Within HSE06, ordered Sc₀.₅Al₀.₅N [Pmm2, no. 25] is found to have a theoretical smallest direct gap of 1.968 eV.
AlPSe₄ [I-4, no. 82] was studied in LDA, where its theoretical smallest direct gap equals 1.483 eV.
marcasite-type ruthenium diarsenide [Pnnm, no. 58] was studied in HSE06, where its theoretical smallest direct gap equals 1.544 eV.
Within HSE06, Rb₂RuO₂Cl₄ [I4/mmm, no. 139] (using the Cs₂RuO₂Cl₄ cell parameters) is found to have a theoretical smallest direct gap of 3.092 eV.